DFT results

r2SCAN+rVV10 shifted to the HSE06 gap run on SrCaMgSbAs in Cmc21, No. 36 finished: n∞ = 2.86, ε∞ = 8.18, 589 nm refractive index = 3.41, birefringence in the long-wavelength limit = 0.060, birefringence Δn at 589 nm = 0.132, photon energy hν at the 1 per micron onset of direct absorption = 2.19 eV
r2SCAN+rVV10 run on potassium indium chloride K3InCl6 in P21/c, No. 14 finished: E_form = -2.0 eV per atom
r2SCAN+rVV10 run on AlCl3 in R-3 finished: E_form = -1.9 eV per atom [measured: AlCl3 (monoclinic, C2/m): formation enthalpy -704 kJ/mol (298.15 K)]
r2SCAN run on Mg2Ag2Ga intermetallic in C2/m, No. 12 finished: average volume per atom = 18 Å³ per atom